First-principles data

We ran r2SCAN on cubic ScCoNiGa in F-43m and found that its real permittivity ε′ at 633 nm is 3.4 and its optical dielectric constant (imaginary part, 633 nm) is 17.
When rhombohedral Cr2PdC in R3m is calculated with r2SCAN, the real permittivity ε′ at 633 nm is -2.0 and the optical dielectric constant (imaginary part, 633 nm) is 21.
We ran r2SCAN on tetragonal Y2Sc4Ge3O2 in I4/mmm and found that its real permittivity ε′ at 633 nm is 7.1 and its optical dielectric constant (imaginary part, 633 nm) is 13.
We ran r2SCAN on Mn2RuGe in F-43m and found that its real permittivity ε′ at 633 nm is 7.6 and its optical dielectric constant (imaginary part, 633 nm) is 25.
When Ti4Al2CO in P-3m1 is calculated with r2SCAN, the real permittivity ε′ at 633 nm is 2.2 and the optical dielectric constant (imaginary part, 633 nm) is 18.
When orthorhombic SrCaAg in Pnma is calculated with r2SCAN, the real permittivity ε′ at 633 nm is -11 and the optical dielectric constant (imaginary part, 633 nm) is 7.2.
When Ti3Ta3N in Fd-3m is calculated with r2SCAN, the real permittivity ε′ at 633 nm is 1.1 and the optical dielectric constant (imaginary part, 633 nm) is 27.
We ran r2SCAN on orthorhombic K3Au5Tl in Imma and found that its real permittivity ε′ at 633 nm is -2.8 and its optical dielectric constant (imaginary part, 633 nm) is 16.
We ran r2SCAN on orthorhombic ScZrAu6 in Pmm2 and found that its real permittivity ε′ at 633 nm is 1.1 and its optical dielectric constant (imaginary part, 633 nm) is 16.
When tetragonal Y2ScCBi in P4/mmm is calculated with r2SCAN, the real permittivity ε′ at 633 nm is 0.15 and the optical dielectric constant (imaginary part, 633 nm) is 8.5.
We ran r2SCAN on La2PtGa5 in Cmcm and found that its real permittivity ε′ at 633 nm is 1.4 and its optical dielectric constant (imaginary part, 633 nm) is 29.
We ran r2SCAN+rVV10 on hexagonal BaGeSb in P-6m2 and found that its real permittivity ε′ at 633 nm is 7.0 and its optical dielectric constant (imaginary part, 633 nm) is 12.
When BaPtIn2Sn in I4mm is calculated with r2SCAN, the real permittivity ε′ at 633 nm is -3.5 and the optical dielectric constant (imaginary part, 633 nm) is 20.
When tetragonal Y2TiPd9 in P4/mmm is calculated with r2SCAN, the real permittivity ε′ at 633 nm is 2.9 and the optical dielectric constant (imaginary part, 633 nm) is 28.
When orthorhombic SrAu2Al in Pnma is calculated with r2SCAN, the real permittivity ε′ at 633 nm is -7.9 and the optical dielectric constant (imaginary part, 633 nm) is 15.
We ran r2SCAN on tetragonal LaPd2SiP in I4mm and found that its real permittivity ε′ at 633 nm is 2.8 and its optical dielectric constant (imaginary part, 633 nm) is 13.